Simulation summary

Q: What does PBEsol on rescaled r2SCAN geometries give for (111) cleavage through a layer of substitutional Ir on Al sites in Al in Fm3̄m (3.63 Ir per nm² or 1 per 4 primitive cells of the plane, neutral cell, cut between atomic planes 2.30 Å apart) (remark: the same calculation in r2SCAN missed its lab check)?
A: The change in relaxed work of separation per Ir atom (bulk-to-surface segregation energy, negative if embrittling) is 0.31 eV and the change in relaxed work of separation ΔW_sep/W_sep,0 relative to the pure crystal is 9.1 %.